r²SCAN+rVV10 predicts that C$_{12}$H$_{12}$Cl$_{2}$CuN$_{4}$O$_{10}$ (P$\bar{1}$, no. 2) has an elastic constant (C44) of 9.5 GPa, an elastic constant (C55) of 9.6 GPa, an elastic constant (C66) of 8.8 GPa, an elastic constant (C14) of -0.6 GPa, an elastic constant (C15) of -4.5 GPa and an elastic constant (C16) of -2.1 GPa.